First-principles data

compound	symmetry	system	theory	calculated energy gap [eV]	observed
Sr2MgReSe6	Fm-3m	-	DFT-PBE	0.00	-
hexagonal RuTiCN	P63mc	-	LAK	0.00	-
rhombohedral Li4TaBiV2O12	R3	+2.4% (0001) biaxial strain, out-of-plane dimension fixed	r2SCANh	2.45	-
orthorhombic TiMoSi2	Pmm2	+1.5% (001) biaxial strain, out-of-plane dimension fixed	DFT (LDA)	0.00	-
tetragonal ordered Cd0.5Zn0.5S	P-4m2	-	DFT (r2SCAN)	1.92	-
orthorhombic K2GeAs2	Ibam	+2% (001) biaxial strain	HSE06@PBE	1.50	-
monoclinic Sn2Ge3SiN8	C2	+2.4% (001) biaxial strain	PBE+D3	0.87	-
Lu	P63/mmc	+3% biaxial strain in the (0001) plane	DFT (r2SCAN)	0.00	unstrained Lu (P63/mmc): band gap = 0 eV (a metal, no gap)
SnO2	P42/nmc	-	HSEsol	2.35	SnO2 (tetragonal, P42/mnm): band gap = 3.6 eV
orthorhombic CsPbI2Br	Pmmm	relaxed from Pmmm	DFT-PBE	2.17	-
layered hexagonal aluminum nitride	P63/mmc	-	DFT (r2SCAN)	4.03	AlN (wurtzite, P63mc): band gap = 6.2 eV (300 K, direct)
B2 ScAl	Pm-3m	-0.5% (001) biaxial strain	PW91	0.00	-